First-principles data

compound, space group, theory, ordinary refractive index at 589 nm, refractive index for 589 nm light polarised parallel to the c-axis
CuSb2Xe4F20, I-4, r2SCAN+rVV10 shifted to the HSE06 gap, 1.54, 1.53